With hybrid DFT (HSE06), we obtain for a Li–N defect pair (Li<sub>Zn</sub>–N<sub>O</sub>) in wurtzite zinc oxide (charge -1, spin 1/2, about C3v symmetry, nucleus: Zn with 1 N at 1.93 Å and 3 O at 1.98 to 2.02 Å, 1.93 Å from the atom with the most spin, mean of 3 alike) (remark: the isotropic part lacks core polarization) an isotropic ⁶⁷Zn hyperfine coupling a of -25.7 MHz and an axial ⁶⁷Zn hyperfine coupling b (A∥ = a + 2b) of -2.30 MHz.